First-principles data

- In2Si2O7 (indium pyrosilicate) in C2/m: GGA-PBE (remark: doubtful: it includes the strain energy of another functional's geometry) formation energy from the elements -2.23 eV per atom
- Ge2O8SnZr in P-1: GGA-PBEsol electron effective mass 0.31 mₑ
- Ge2HfPt(100) surface in Pmn2_1, 7.7 Å slab: GGA-PBEsol electron work function 4.28 eV
- ClHLi2(10-10) surface in R-3m, 5.8 Å slab: HSE06@PBE calculated direct band gap 4.943 eV
- CoFe, slab cut parallel to the (010) plane, roughly 12 Å in thickness, a {110} face of the cubic parent, outermost iron substituted with molybdenum: GGA-PBE N(E) within ~0.2 eV of EF 1.192 states/eV per atom, DOS spin polarization near EF -40.30 %, maximum local spin moment 2.602 Bohr magnetons
- BaCa2S3 in P-3m1, (11-20) surface, 8.3 Å film: GGA-PBEsol conduction band minimum below the vacuum level 2.16 eV
- AgKS4Sb2 in C2: r²SCAN (remark: doubtful) direction-averaged optical dielectric constant 6.704, long-wavelength refractive index n∞ averaged over polarisation directions 2.589
- Ta2O5 (ditantalum pentoxide) in Pmmn, (010) facet, 13.1 Å slab: r²SCAN ionization potential (IP) 5.87 eV
- Cd5STe4(11-20) surface in R3m, 9.0 Å slab: GGA-PBEsol conduction band minimum below the vacuum level 4.01 eV
- Ge3C, (11-20) film, about 7 Å thick: GGA-PBEsol ionization potential (IP) 4.52 eV
- rhombohedral dibismuth triselenide, As_{Se} center (3-fold site), As doping level: 4.76%: HSE (remark: doubtful) net spin magnetic moment per cell 0.244 Bohr magnetons, maximum local spin moment 0.045 Bohr magnetons
- ReO3 (rhenium(VI) oxide) in P6_322, biaxially strained by +1.5% in the (0001) plane: PBE+U (remark: doubtful: the average over energy may be far from the value at the Fermi level itself, and can even change the other way) N(E) within ~0.4 eV of EF 0.264 states/eV per atom
- LaB6 (lanthanum hexaboride) in Pm-3m, O_{i}^{0} center, 28-atom host supercell, B-rich regime: GGA-PBEsol formation enthalpy 0.19 eV
- LaPd5 in P6/mmm: r2SCAN+SOC calculated Eg 0.00 eV
- Si4TiZr in F222, V_{Si}^{0} center (next to 9 Si, 3 Ti and 2 Zr), 36 atoms per supercell: GGA-PBEsol N(E) within ~0.4 eV of EF 0.448 states/eV per atom
- Ge2S5Sc2 in P-3m1, 2D slab, 1-layer: rev-vdW-DF2 conduction band minimum below the vacuum level 5.19 eV